fluorite-type purple gold, +1.5% axial strain in the [001] direction
functional: DFT-PBE
minimum optical phonon frequency ω_min at the Γ point (imaginary modes negative): 216.4 1/cm

cubic tungstic oxide
functional: DFT-r2SCAN
minimum optical phonon frequency ω_min at the Γ point (imaginary modes negative): -322.8 1/cm

orthorhombic Cd2HgS3 [Imm2, orthorhombic]
functional: Stillinger-Weber (force field)
minimum optical phonon frequency ω_min at the Γ point (imaginary modes negative): 85.81 1/cm

InGaSeTe [P-6m2]
functional: PET-OMat-S+D3(BJ) (machine-learned potential)
minimum optical phonon frequency ω_min at the Γ point (imaginary modes negative): 17.45 1/cm

In2PAs [P-4m2]
functional: GFN1-xTB (tight binding)
minimum optical phonon frequency ω_min at the Γ point (imaginary modes negative): 33.24 1/cm

trigonal HfMo3N4 [P-3m1, trigonal]
functional: PET-MAD-S 1.6 (machine-learned potential)
minimum optical phonon frequency ω_min at the Γ point (imaginary modes negative): 105.8 1/cm

trigonal GaAlNP [P3m1, trigonal]
functional: DFT (LDA)
minimum optical phonon frequency ω_min at the Γ point (imaginary modes negative): 117.2 1/cm

hexagonal TaP (tantalum monophosphide) [P-6m2, hexagonal]
functional: DFT-PBE
minimum optical phonon frequency ω_min at the Γ point (imaginary modes negative): 330.4 1/cm

HfZrC2 [R-3m], +1% biaxial strain in the (0001) plane
functional: DFT-PBE
minimum optical phonon frequency ω_min at the Γ point (imaginary modes negative): 154.7 1/cm

orthorhombic YLiS2O8 [Amm2, orthorhombic]
functional: MACE-MPA-0 (machine-learned potential)
minimum optical phonon frequency ω_min at the Γ point (imaginary modes negative): -187.1 1/cm

tetragonal LuSi2TaO8 [I-4m2, tetragonal]
functional: SevenNet-l3i5 (machine-learned potential)
minimum optical phonon frequency ω_min at the Γ point (imaginary modes negative): 128.2 1/cm

tetragonal Li2PbSn [P4/mmm, tetragonal], +3% axial strain in the [110] direction
functional: DFT-PBE
minimum optical phonon frequency ω_min at the Γ point (imaginary modes negative): 12.79 1/cm